DFT results

[DFT-PBEsol] RhSi₃Y₂ (P6₃/mmc, No. 194): ΔE_f = -1.00 eV per atom
[BLYP] Ti5C4N (R-3m): DOS near E_F (about ±0.4 eV) = 0.235 states/eV per atom